First-principles data

Q: What does LC-ωPBE-D3(BJ)/SMD//B3LYP-D4 give for the H3PO4-promoted cleavage of the Si–F bond by H2O in aqueous Si(OSiH3)3–F (a model cluster for fluorinated SiO2) (3 further explicit waters, etchant at 1 mol/L, associative path) (remark: this method missed its lab check; a structure keeps a stray imaginary mode)?
A: The Gibbs free energy change from the separated reactants to the second intermediate, an adduct, at 25 °C is 58.0 kJ/mol.